DFT results

- tetragonal Ta<sub>4</sub>N<sub>3</sub> (space group I4/mmm), interstitial F (F<sub>i</sub>) diffusion, migration through the N site with F kicking out its occupant, at the energy maximum of the 3D diffusion pathway, F adjacent to 3 Ta and 3 N, off-lattice host N: DFT (r2SCAN) shortest F-Ta interatomic distance 2.00 Å, shortest F-N interatomic distance 2.16 Å, distance from F to the nearest ideal N lattice site (vacant) 1.17 Å, jump length λ of the fluorine atom 2.38 Å